When w-GaN:In with In at 8.33% of cation sites ((0001) film, 0% biaxial strain, one Ga₄₄In₄N₄₈ SQS) is calculated with r2SCAN+rVV10 (remark: not checked against measurements), the lattice parameter a is 3.207 Å and the lattice parameter c is 5.217 Å.
We ran binary-encounter-Bethe (BEB) theory on Hartree-Fock orbitals with an ωB97M-V threshold on gaseous Si(SiCl3)Cl2 (name: dichloro(trichlorosilyl)silicon) (remark: not checked against measurements) and found that its σ_ion (total, electron impact, 10 eV) is 0.208 Å², its σ_ion (total, electron impact, 12 eV) is 0.481 Å², its σ_ion (total, electron impact, 15 eV) is 2.10 Å², its σ_ion (total, electron impact, 20 eV) is 6.97 Å², its σ_ion (total, electron impact, 30 eV) is 13.7 Å² and its σ_ion (total, electron impact, 50 eV) is 19.0 Å².
When one Cl2 molecule in SiOCN glass (H atomic fraction 11%, model stoichiometry Si₄₀O₄₀N₁₈C₁₀H₁₄) is calculated with PBE0-D3(BJ) on r2SCAN+rVV10 geometries (remark: not checked against measurements; the glass is a bond-switching model; for the intact gas, which may also react with the glass; may be too low, as a cell with no path isn't counted), the activation energy for permeation, from the gas phase to the top of the easiest path through the glass (median of 2 cells) is 0.38 eV and the median diffusion barrier over 2 cells (highest point on the lowest-barrier path through the glass, relative to the lowest-energy site) is 0.87 eV.
We ran ωB97X-D3(BJ) on the transition state of the gas-phase ligand exchange WOCl4 + SiH3N(CH3)2 → WO(N(CH3)2)Cl3 + SiH3Cl (singlet path) and found that its incipient Si–Cl bond distance is 2.24 Å and its Si–Cl Mayer bond order (forming bond) is 0.76.
We ran HSE06 on r2SCAN+rVV10 geometries on polar orthorhombic (Pca21) Hf₀.₅Zr₀.₅O₂ with Sc on 6.25% of the cation sites and compensating vacancies on 1.56% of the O sites (biaxially strained (-3%) (001) film, single Hf₁₅Zr₁₅Sc₂O₆₃ SQS, coherent polarization reversal by exchange of the polar and nonpolar spacer layers) and found that its calculated Eg (at the transition state) is 5.36 eV.
We ran PBEsol ΔSCF on HSE06 geometries on a Si atom (bonded to 3 Si at 2.34 to 2.38 Å; 2.3 Å from the defect's centre; 2.5 Å into the Si0.75Ge0.25 from the interface) at a Si vacancy (charge -1; spin moment 1 μB; 4.5 Å into the Si0.75Ge0.25 from the interface) in a stack of SiO₂ on the (110) surface of Si₀.₇₅Ge₀.₂₅ constrained in plane to the silicon lattice (remark: atoms' shifts narrowly missed their lab check; one small model of the interface; the frozen core made Si's shifts 12% too large in test molecules) and found that its Si 2p binding-energy shift excluding final-state screening, vs. the same atom with no defect is -0.96 eV and its Si 2p ΔBE, final-state part (with defect minus without, same atom) is -0.21 eV.
When the band of the bend of SiH bonded to two Cl and Si (the lower in wavenumber of 2 such; one mode per cell) at the reacting site after the step SiH2Cl2(g) → SiHCl2* + H* (at the two atoms of one dimer (bare Si and bare Si)) on clean Si0.75Ge0.25(001)-2×1 (2.4 nm² surface cell) is calculated with rev-vdW-DF2 (remark: the product may have lower forms), the harmonic frequency is 710 cm⁻¹.
When the gas-phase reaction HCl + SiH3OSiOSiH3 → SiHCl(OSiH3)2 (second reactant: a molecular model of a twofold Si, which is a silylene; surface modeled: silica) is calculated with ωB97M-V//ωB97X-D3(BJ), the Eckart tunnelling factor κ at 100 °C for the highest TS is 2.3, the Eckart tunnelling factor κ at 200 °C for the highest TS is 1.7, the Eckart tunnelling factor κ at 300 °C for the highest TS is 1.4 and the Eckart tunnelling factor κ at 400 °C for the highest TS is 1.3.